When C on O's site next to C on O's site in α-Al2O3 in R-3c (charge -2, C1 symmetry) is calculated with HSE06 at r²SCAN's lattice, the ⟨d(C–Al)⟩ (3 neighbors, defect C with the larger minimum C–Al distance) is 1.920 Å and the mean bond length d_C–Al over 3 bonds of the defect C that forms the shortest single C–Al contact is 1.894 Å.